DFT results

Q: What does r2SCAN + Landauer transport give for the Cl-doped Σ3 (111)[1-10] coherent twin grain boundary of fcc Ir (substituting for Ir, 3.12 solute atoms per nm²) (remark: this method missed its lab check on pure metals' clean boundaries; may not be converged)?
A: The added area-specific resistance vs. the undoped boundary is 0.256 fΩ m², the RA is 0.354 fΩ m², the electron reflection coefficient R (mean) is 40.1 % and the Landauer G/A is 1.132 ×10¹⁵ S/m².

Q: What does LAK + Landauer transport give for the CsCl-type NiAl Σ5(310)[001] STGB decorated with F interstitials (1.29 solute atoms per nm²) (remark: the same calculation in r2SCAN missed its lab check on pure metals' clean boundaries)?
A: The added area-specific resistance vs. the undoped boundary is 0.099 fΩ m², the RA is 0.693 fΩ m², the electron reflection coefficient R (mean) is 40.9 % and the Landauer G/A is 0.5899 ×10¹⁵ S/m².

Q: What does r2SCAN + Landauer transport give for Ti at the Σ11 (332)[1-10] symmetric tilt grain boundary in bcc Mo (substituting for Mo, 4.3 solute atoms per nm²) (remark: this method missed its lab check on pure metals' clean boundaries; the solute hardly binds there; the solute's site lies off the boundary plane; may not be converged)?
A: The added area-specific resistance vs. the undoped boundary is -0.026 fΩ m², the RA is 0.888 fΩ m², the electron reflection coefficient R (mean) is 51.7 % and the Landauer G/A is 0.5819 ×10¹⁵ S/m².

Task: estimate the PBEsol + Landauer transport result for the fcc Cu Σ13 (510)[001] symmetric tilt GB with Ti at the boundary (substituting for Cu, 3.07 solute atoms per nm²) (remark: the same calculation in r2SCAN missed its lab check on pure metals' clean boundaries; may not be converged).
Answer: added area-specific resistance vs. the undoped boundary 0.224 fΩ m², RA 0.335 fΩ m², electron reflection coefficient R (mean) 27.5 % and Landauer G/A 0.8211 ×10¹⁵ S/m²

Task: estimate the LAK + Landauer transport result for the CsCl-type RuAl Σ5(210)[001] STGB decorated with F interstitials (0.84 solute atoms per nm²) (remark: the same calculation in r2SCAN missed its lab check on pure metals' clean boundaries; may not be converged; the boundary changed form in its last relaxation).
Answer: added area-specific resistance vs. the undoped boundary 0.070 fΩ m², RA 2.01 fΩ m², electron reflection coefficient R (mean) 72.8 % and Landauer G/A 0.3614 ×10¹⁵ S/m²

Task: estimate the LAK + Landauer transport result for C interstitial at the asymmetric 86° (8 -9 1 5)/(4 -3 -1 -15) grain boundary in hcp Ru (site ranked 3 of 84 from the most stable by a learned potential, 0.97 solute atoms per nm²) (remark: the same calculation in r2SCAN missed its lab check on pure metals' clean boundaries).
Answer: added area-specific resistance vs. the undoped boundary -0.008 fΩ m², RA 0.814 fΩ m², mean electron reflection probability for incidence from the (8 -9 1 5) grain 54.2 %, mean electron reflection probability for incidence from the (4 -3 -1 -15) grain 60.2 % and Landauer G/A 0.7033 ×10¹⁵ S/m²

Task: estimate the r2SCAN + Landauer transport result for Si on the Ni site at the (011) twin boundary in MnP-type NiSi (3.01 solute atoms per nm²) (remark: this method missed its lab check on pure metals' clean boundaries; may not be converged).
Answer: added area-specific resistance vs. the undoped boundary 0.25 fΩ m², RA 2.09 fΩ m², electron reflection coefficient R (mean) 54.0 % and Landauer G/A 0.2586 ×10¹⁵ S/m²

Q: What does LAK + Landauer transport give for sulfur at the symmetric [-111] tilt boundary Σ7 (321) of fcc rhodium (substituting for Rh, 3.7 solute atoms per nm²) (remark: the same calculation in r2SCAN missed its lab check on pure metals' clean boundaries; the solute changed the boundary's structure; may not be converged)?
A: The added area-specific resistance vs. the undoped boundary is 0.054 fΩ m², the RA is 0.549 fΩ m², the electron reflection coefficient R (mean) is 56.1 % and the Landauer G/A is 1.022 ×10¹⁵ S/m².

Task: estimate the PBEsol + Landauer transport result for Sn substituting for Al at the (101)[010] symmetric tilt grain boundary in θ-CuAl2 (4.34 solute atoms per nm²) (remark: the same calculation in r2SCAN missed its lab check on pure metals' clean boundaries; a lower structure of the clean boundary exists; may not be converged).
Answer: added area-specific resistance vs. the undoped boundary 0.068 fΩ m², RA 0.706 fΩ m², electron reflection coefficient R (mean) 41.7 % and Landauer G/A 0.5903 ×10¹⁵ S/m²

Task: estimate the LAK + Landauer transport result for Ag substituting for Mo at the (112)[1-10] symmetric tilt grain boundary in C11b MoSi2 (2.44 solute atoms per nm²) (remark: the same calculation in r2SCAN missed its lab check on pure metals' clean boundaries; the functionals differ widely on the added resistance; may not be converged; sensitive to the cell, as the crystal has few channels).
Answer: added area-specific resistance vs. the undoped boundary -2.1 fΩ m², RA 14.3 fΩ m², electron reflection coefficient R (mean) 62.4 % and Landauer G/A 0.04367 ×10¹⁵ S/m²

Task: estimate the PBEsol + Landauer transport result for Ru on Si sites of the (011) twin boundary in the C54 polymorph of TiSi2 (3.53 solute atoms per nm², with a the shortest axis and c the longest) (remark: the same calculation in r2SCAN missed its lab check on pure metals' clean boundaries; may not be converged).
Answer: added area-specific resistance vs. the undoped boundary 1.2 fΩ m², RA 1.98 fΩ m², electron reflection coefficient R (mean) 54.8 % and Landauer G/A 0.2762 ×10¹⁵ S/m²